hexagonal Ta4AlC3(0001) on top of cubic GaSb(110)
functional: r2SCAN+rVV10 with HSE06 band edges
remark: this method failed a lab check: a barrier's change between two metals on one substrate
electron barrier: 0.298 eV
hole barrier: 0.316 eV

cubic Ir(111) on top of orthorhombic Ag2SiO3(001)
functional: r2SCAN+rVV10 with HSE06 band edges
remark: this method failed a lab check: a barrier's change between two metals on one substrate
electron barrier: 1.02 eV
hole barrier: 0.996 eV

B2 HoMg(110) on top of CaFe2O4-type SrIn2O4(101)
functional: r2SCAN+rVV10 with HSE06 band edges
remark: this method failed a lab check: a barrier's change between two metals on one substrate; 4f levels left out
electron barrier: -0.0655 eV
hole barrier: 3.55 eV

fcc Ag(111) on top of cubic ZnS(111)A
functional: r2SCAN+rVV10 with HSE06 band edges
remark: this method failed a lab check: a barrier's change between two metals on one substrate
electron barrier: 1.49 eV
hole barrier: 1.92 eV
observed: Ag on ZnS: Schottky barrier for electrons = 1.65 eV (300 K, vacuum cleaved, photoresponse)

Al(111) on MgF2(100) (rutile structure)
functional: r2SCAN+rVV10 with HSE06 band edges
electron barrier: 2.06 eV

hexagonal PdTe(10-10) on top of zinc-blende ZnTe(100)
functional: r2SCAN+rVV10 with HSE06 band edges
remark: this method failed a lab check: a barrier's change between two metals on one substrate
electron barrier: 1.15 eV
hole barrier: 0.880 eV

bcc Mo(110) on top of double perovskite Ca3WO6(001), lattice match 3
functional: r2SCAN+rVV10 with HSE06 band edges
remark: this method failed a lab check: a barrier's change between two metals on one substrate
electron barrier: 0.896 eV
hole barrier: 3.72 eV

fcc Al(100) on top of monoclinic Ba2ZnO3(001)
functional: r2SCAN+rVV10 with HSE06 band edges
remark: this method failed a lab check: a barrier's change between two metals on one substrate
electron barrier: 0.955 eV
hole barrier: 3.51 eV